Calculated properties

Formula & Space group & Method & Remark & Mixing energy relative to Pb$_2$Sn$_2$SeTe$_3$ and Pb$_2$Sn$_2$SeS$_3$ in the Cmmm structure [meV atom⁻¹] \\
\hline
Pb$_4$Sn$_4$Se$_2$Te$_3$S$_3$ & #12 & vdW-DF2 & doubtful: it includes the strain energy of another functional's geometry & 23.18 \\